Simulation summary

[r2SCANh, of the electrons alone, at long wavelengths] CaBiAlTiO6 [Pc]: double refraction = 0.049, refractive index n = 2.303
[r2SCAN+U] La3VO6 [Cmc2_1]: crystallographic density D_x = 5.85 g/cm³, formation energy with respect to competing phases = 64 meV/atom